{"formula": "MgMnSiO₄ olivine", "case": "at 600 K", "xc": "r²SCAN+U", "lattice thermal conductivity within one 100 nm grain (a) [W/(m K)]": 1.7, "lattice thermal conductivity within one 100 nm grain (b) [W/(m K)]": 3.3, "lattice thermal conductivity within one 100 nm grain (c) [W/(m K)]": 3.5}
{"formula": "Sr₃GeO₅", "sg": "I4cm, #108", "xc": "r²SCAN", "largest shear thickness coupling k2 [%]": 4.0, "largest clamped film e31f [C/m²]": 0.67, "largest harvesting figure [GPa]": 2.3}
{"formula": "CdSb2O6", "sg": "P-31m", "case": "holes", "xc": "r²SCAN + spin-orbit coupling", "Seebeck coefficient at 300 K (doping 1e+18 per cm³) [μV/K]": 794, "Seebeck coefficient at 300 K (doping 1e+19 per cm³) [μV/K]": 596, "Seebeck coefficient at 300 K (doping 1e+20 per cm³) [μV/K]": 398, "Seebeck coefficient at 300 K (doping 1e+21 per cm³) [μV/K]": 202}
{"formula": "calcium magnesium zinc fluoride CaMgZnF₆", "sg": "P3̄1c, #163", "case": "p-type carriers", "xc": "HSE06 + spin-orbit coupling", "remark": "The holes are so heavy that they may hop rather than move in bands, which the calculation assumes", "highest power factor over relaxation time (300 K) [×10¹⁰ W/(m K² s)]": 7.9, "highest power factor over relaxation time (600 K) [×10¹⁰ W/(m K² s)]": 6.8, "highest power factor over relaxation time (900 K) [×10¹⁰ W/(m K² s)]": 5.5}
{"formula": "MgS", "sg": "R3m", "xc": "r²SCAN", "largest shear thickness coupling k2 [%]": 5.4, "largest clamped film e31f [C/m²]": 0.37, "largest harvesting figure [GPa]": 2.4}
{"formula": "barium strontium telluride BaSr₂Te₃", "sg": "Immm, #71", "xc": "r²SCAN and r²SCAN+rVV10", "electronic permittivity": 5.38, "ionic permittivity": 5.35, "refractive index": 2.32, "birefringence": 0.003, "reflectance below the gap": 0.158, "electronic polarisability [Å³ per formula unit]": 33.3}
{"formula": "Gd3CuSiS7", "sg": "P63", "case": "at 600 K", "xc": "r²SCAN", "lattice thermal conductivity [W/(m K)]": 1.2, "isotopically pure lattice thermal conductivity [W/(m K)]": 1.2, "lattice thermal conductivity in 100 nm grains [W/(m K)]": 0.97, "lattice thermal diffusivity [mm²/s]": 0.61, "isochoric heat capacity [MJ/(m³ K)]": 1.96, "heat capacity weighted anharmonic linewidth percent of frequency": 3.8}
{"formula": "YBO₃", "sg": "Cmcm, #63", "case": "negative charge carriers (e⁻)", "xc": "r²SCAN + spin-orbit coupling", "Seebeck coefficient at 300 K (doping 1e+18 per cm³) [μV/K]": -654, "Seebeck coefficient at 300 K (doping 1e+19 per cm³) [μV/K]": -455, "Seebeck coefficient at 300 K (doping 1e+20 per cm³) [μV/K]": -258, "Seebeck coefficient at 300 K (doping 1e+21 per cm³) [μV/K]": -83}
{"formula": "yttrium silver tin selenide YAgSn₂Se₄", "sg": "P2/m, #10", "case": "negative charge carriers (e⁻)", "xc": "HSE06 + spin-orbit coupling", "Seebeck coefficient at 600 K (doping 1e+18 per cm³) [μV/K]": -583, "Seebeck coefficient at 600 K (doping 1e+19 per cm³) [μV/K]": -390, "Seebeck coefficient at 600 K (doping 1e+20 per cm³) [μV/K]": -224, "Seebeck coefficient at 600 K (doping 1e+21 per cm³) [μV/K]": -98}
{"formula": "barium calcium gallium phosphide Ba₂CaGa₂P₄", "sg": "C2/m, #12", "case": "at 600 K", "xc": "r²SCAN+rVV10", "cubic forces at classical thermal displacements percent of harmonic": 28, "four phonon percent of heat carrying phonons scattering": 11, "tunnelling percent of conductivity": 11}
{"formula": "W₃Te₂Se₄", "sg": "P6̄m2, #187", "xc": "HSE06 + spin-orbit coupling", "undoped Seebeck coefficient with scattering by density of states (600 K) [μV/K]": 70, "undoped Seebeck coefficient with scattering by density of states (900 K) [μV/K]": 6}
{"formula": "zinc gallium aluminum sulfide ZnGaAlS₄", "sg": "I4̄, #82", "xc": "r²SCAN", "mean phonon frequency (Zn) [cm-1]": 146, "mean phonon frequency (Ga) [cm-1]": 185, "mean phonon frequency (Al) [cm-1]": 332, "mean phonon frequency (S) [cm-1]": 268}